Simulation summary

| Crystal | Case | Method | Remark | Result |
|---|---|---|---|---|
| SiHCl₂ adsorbed on the Si-terminated Mo₃Si(110) surface pre-covered by 7.4 Br nm⁻² | cell cross-section 1.35 nm^2 | rev-vdW-DF2 | an adsorbed state may be short-lived | shortest adsorbate-to-substrate Si–Mo bond distance 2.65 angstrom; r_max(Cl–Si), adsorbate-internal bonds 2.12 angstrom; d_Si–H of the adsorbed species 1.48 angstrom |
| SiHF₂ surface species on a Mo₅Si₃(110) slab with silicon termination | - | rev-vdW-DF2 | - | shortest adsorbate-to-substrate Si–Mo bond distance 2.42 angstrom; shortest adsorbate-to-substrate H–Mo bond distance 1.81 angstrom; d_F–Si of the adsorbed species 1.61 angstrom; d_Si–H of the adsorbed species 1.66 angstrom |